Compound & Space group & Case & Functional & Remark & Highest-frequency Γ mode without LO–TO splitting [1/cm] \\
\hline
Sc$_{3}$CoMn$_{2}$ & No. 123 & - & PET-OMat-S (machine-learned potential) & without LO-TO splitting & 245 \\
Fe2Pd3Ni3 & Pmmm & - & LDA & without LO-TO splitting & 263 \\
Ti$_{2}$CoAl$_{5}$ & No. 12 & - & HISS & without LO-TO splitting & 432 \\
TiRu$_{6}$Si$_{5}$ & No. 65 & - & MACE-MPA-0 (machine-learned potential) & without LO-TO splitting & 414 \\
Ca$_{2}$BiInS$_{5}$ & No. 36 & - & PET-OMat-S (machine-learned potential) & without LO-TO splitting & 355 \\
Cs2FeH4 & I4/mmm & - & SevenNet-0 (machine-learned potential) & without LO-TO splitting & 1504 \\
VWS2Se2 & P-3m1 & - & rVV10 & without LO-TO splitting & 396 \\
B$_{7}$NAs$_{6}$ & No. 119 & - & PET-OMat-S (machine-learned potential) & without LO-TO splitting & 785 \\
MgZnAl$_{4}$Se$_{8}$ & No. 160 & - & MACE-MPA-0 (machine-learned potential) & without LO-TO splitting & 339 \\
C10H6N4O4 & Fmmm & at 0.5 GPa & PET-MAD-S 1.6+D3(BJ) (machine-learned potential) & without LO-TO splitting & 3192 \\
Mg$_{5}$BeSSe$_{5}$ & No. 146 & - & r²SCAN & without LO-TO splitting & 437 \\
CdZnTe$_{2}$ & No. 160 & (0001) in-plane biaxial strain of -2% & bond-order (force field) & without LO-TO splitting & 233 \\
XeC$_{2}$O$_{4}$F$_{2}$ & No. 12 & 0.5 GPa & r2SCAN+D3(BJ) & without LO-TO splitting & 2382 \\
TaRuAgAl & F-43m & - & MACE-MPA-0 (machine-learned potential) & without LO-TO splitting & 235 \\
C$_{29}$H$_{23}$OP & No. 9 & 0.5 GPa & PET-OMAD-S+D3(BJ) (machine-learned potential) & without LO-TO splitting & 3122 \\
Ta$_{5}$WRu$_{4}$ & No. 123 & - & PET-OMat-S (machine-learned potential) & without LO-TO splitting & 196 \\